DFT results

HSE06 hybrid DFT gives F replacing O in Ti<sub>3</sub>W(PO<sub>4</sub>)<sub>6</sub> in R3 (site 9b at 0.02 0.82 0.05) (remark: further charges may be stable) a (+/0) defect level above the top of the valence band of 3.04 eV and a (+/0) defect level below the bottom of the conduction band of 0.89 eV. r2SCAN with HSE06 band edges gives P replacing S in Y<sub>3</sub>ONS<sub>2</sub> in C2/m (site 4i at 0.36 0 0.53) a (3+/2+) defect level above the top of the valence band of 0.51 eV, a (3+/2+) defect level below the bottom of the conduction band of 2.73 eV, a (0/−) defect level above the top of the valence band of 1.18 eV and a (0/−) defect level below the bottom of the conduction band of 2.06 eV. r2SCAN with HSE06 band edges predicts that Nd replacing Te in K<sub>2</sub>TeO<sub>3</sub> (potassium tellurite) in P-3 (remark: further charges may be stable; 4f levels left out) has a (0/−) defect level above the top of the valence band of 3.10 eV and a (0/−) defect level below the bottom of the conduction band of 1.65 eV. r2SCAN with HSE06 band edges predicts that a missing Rb atom in Rb<sub>2</sub>Li<sub>2</sub>SiO<sub>4</sub> in P-1 (site 2i at 0.03 0.15 0.27) (remark: further charges may be stable) has a (0/−) defect level above the top of the valence band of 1.46 eV and a (0/−) defect level below the bottom of the conduction band of 4.27 eV.